Simulation summary

Within r2SCAN meta-GGA, the F-doped Σ5 (001) twist grain boundary of fcc Ir (sitting substitutionally on Ir positions, solute excess counted as 2.71 solute atoms per nm²) (remark: the solute changed the boundary's structure) is found to have a nearest-neighbour F–Ir spacing (minimum) of 2.04 angstrom, a Bader charge of the F solute of -0.66 e and an increase in normal expansion over the pure, solute-free grain boundary of -0.06 angstrom.